DFT results

## low-density amorphous structure of InGaZnO4 at 5.53 grams per cubic centimetre, In atom (bonded to 4 O; to 5 O without the defect; 2.88 Å from the defect) at an O vacancy (charge 0; the missing O was bonded to 3 In and 1 Zn; nearest metals In at 1.7 Å, Zn at 2.0 Å, In at 2.5 Å, In at 2.9 Å and In at 2.9 Å)
r2SCAN meta-GGA results
remark: such values missed their lab check, which had only other elements; a learned potential made the glass; the sign means little, as η is near 1
quadrupole coupling C_Q of ¹¹⁵In: -219 MHz
field-gradient asymmetry η: 0.98